DFT results

We ran revTPSS on AlAsBiP [#25] (1 GPa) and found that its theoretical electronic band gap is 0.00 eV.
We ran DFT (PBE) on ordered Mg0.5Zn0.5Se [#166] and found that its theoretical electronic band gap is 0.31 eV.
When AlAs3GaIn [#8] (+1% [001] uniaxial strain, lateral dimensions fixed) is calculated with HSE06@PBE, the theoretical electronic band gap is 1.20 eV.
When PbS3Zr [#62] is calculated with HSE06 hybrid DFT, the theoretical electronic band gap is 2.15 eV.